{"compound": "RhPdP", "space_group": "P4/nmm", "method": "r2SCAN", "bulk modulus [GPa]": 179}
{"compound": "Co3Sn4", "space_group": "R-3m", "method": "HSE06", "magnetization M [μB per atom]": 0.25}